Simulation summary

Task: estimate the r2SCAN result for ScMg2Ga3 (space group P4/mmm, tetragonal).
Answer: nearest neighbours (Mg–Ga) 2.89 Å and nearest neighbours (Sc–Ga) 2.92 Å

Q: What does r2SCAN give for KLi4Zn3F12 (space group Im-3, cubic)?
A: The nearest neighbours (Zn–F) is 1.91 Å, the nearest neighbours (Li–F) is 2.00 Å and the nearest neighbours (K–F) is 2.74 Å.

Q: What does r2SCAN give for Nb2BSb (space group P63/mmc)?
A: The nearest neighbours (Nb–B) is 2.30 Å and the nearest neighbours (Nb–Sb) is 2.86 Å.

Task: estimate the r2SCAN result for Li2YNpF8 (space group I-4, tetragonal).
Answer: nearest neighbours (Li–F) 1.89 Å, nearest neighbours (Y–F) 2.25 Å and nearest neighbours (Np–F) 2.37 Å

Task: estimate the r2SCAN+rVV10 result for zinc tetrafluoroborate (Zn(BF4)2) (space group C2/c, monoclinic).
Answer: nearest neighbours (B–F) 1.34 Å and nearest neighbours (Zn–F) 1.97 Å

Q: What does r2SCAN+rVV10 give for C12H10BrNO (space group P-1)?
A: The nearest neighbours (C–H) is 1.08 Å, the nearest neighbours (C–N) is 1.16 Å, the nearest neighbours (C–O) is 1.22 Å, the nearest neighbours (C–C) is 1.35 Å and the nearest neighbours (C–Br) is 1.98 Å.

Task: estimate the r2SCAN result for Sr8Rh3NbO16 (space group I-42m, tetragonal).
Answer: nearest neighbours (Nb–O) 1.93 Å, nearest neighbours (Rh–O) 1.97 Å and nearest neighbours (Sr–O) 2.43 Å

Task: estimate the r2SCAN result for KGeClF2 (space group P21/m, monoclinic).
Answer: nearest neighbours (Ge–F) 1.83 Å, nearest neighbours (Ge–Cl) 2.40 Å and nearest neighbours (K–F) 2.72 Å

Q: What does r2SCAN+rVV10 give for C14H10CuN4O6S2 (space group P-1, triclinic)?
A: The nearest neighbours (O–H) is 0.98 Å, the nearest neighbours (C–H) is 1.08 Å, the nearest neighbours (C–O) is 1.25 Å, the nearest neighbours (N–N) is 1.28 Å, the nearest neighbours (C–N) is 1.37 Å and the nearest neighbours (C–C) is 1.38 Å.

Q: What does r2SCAN give for CsTiF5 (space group Immm, orthorhombic)?
A: The nearest neighbours (Ti–F) is 1.83 Å and the nearest neighbours (Cs–F) is 2.94 Å.

Task: estimate the r2SCAN result for Rb2PbCeO4 (space group P2/m, monoclinic).
Answer: nearest neighbours (Ce–O) 2.20 Å, nearest neighbours (Pb–O) 2.57 Å and nearest neighbours (Rb–O) 2.84 Å

Task: estimate the r2SCAN+rVV10 result for C18H12F4N2S2 (space group P21/c, monoclinic).
Answer: nearest neighbours (C–H) 1.08 Å, nearest neighbours (C–N) 1.28 Å, nearest neighbours (C–F) 1.34 Å, nearest neighbours (C–C) 1.37 Å and nearest neighbours (C–S) 1.71 Å

Task: estimate the r2SCAN+U result for SrCoO2Br (space group Cmcm, orthorhombic).
Answer: nearest neighbours (Co–O) 1.83 Å, nearest neighbours (Sr–O) 2.56 Å and nearest neighbours (Sr–Br) 3.18 Å

Q: What does r2SCAN give for Sr4Au (space group I4/m, tetragonal)?
A: The nearest neighbours (Sr–Au) is 3.33 Å.

Task: estimate the r2SCAN+rVV10 result for K6GaAs3 (space group P21/m, monoclinic).
Answer: nearest neighbours (Ga–As) 2.39 Å, nearest neighbours (K–K) 3.22 Å and nearest neighbours (K–As) 3.29 Å

Q: What does r2SCAN give for ScTaRu (space group Cmcm, orthorhombic)?
A: The nearest neighbours (Ta–Ru) is 2.62 Å and the nearest neighbours (Sc–Ru) is 2.81 Å.

Task: estimate the r2SCAN result for Np2Pd2In (space group P4/mbm, tetragonal).
Answer: nearest neighbours (Pd–Pd) 2.79 Å, nearest neighbours (Np–Pd) 2.89 Å and nearest neighbours (Pd–In) 3.05 Å

Task: estimate the r2SCAN+rVV10 result for K2ThSeS2 (space group C2/m, monoclinic).
Answer: nearest neighbours (Th–S) 2.79 Å, nearest neighbours (Th–Se) 2.95 Å, nearest neighbours (K–Se) 3.10 Å and nearest neighbours (K–S) 3.12 Å

Q: What does r2SCAN+rVV10 give for K2MgU2Se6 (space group C2/m, monoclinic)?
A: The nearest neighbours (Mg–Se) is 2.79 Å, the nearest neighbours (U–Se) is 2.83 Å and the nearest neighbours (K–Se) is 3.28 Å.

Task: estimate the r2SCAN+rVV10 result for Rb2PbPaSe4 (space group P2/m, monoclinic).
Answer: nearest neighbours (Pa–Se) 2.83 Å, nearest neighbours (Pb–Se) 3.06 Å and nearest neighbours (Rb–Se) 3.35 Å

Task: estimate the r2SCAN result for Ca2Ni21B6 (space group Fm-3m, cubic).
Answer: nearest neighbours (Ni–B) 2.07 Å, nearest neighbours (Ni–Ni) 2.37 Å and nearest neighbours (Ca–Ni) 2.52 Å

Q: What does r2SCAN give for MoIr5Ga4 (space group P4/mmm, tetragonal)?
A: The nearest neighbours (Ir–Ga) is 2.60 Å and the nearest neighbours (Mo–Ir) is 2.75 Å.

Task: estimate the r2SCAN result for Mg2Ir (space group Cmcm, orthorhombic).
Answer: nearest neighbours (Mg–Ir) 2.67 Å and nearest neighbours (Mg–Mg) 2.75 Å

Q: What does r2SCAN give for La5Sn2Ge (space group Pbam, orthorhombic)?
A: The nearest neighbours (La–Ge) is 3.00 Å and the nearest neighbours (La–Sn) is 3.35 Å.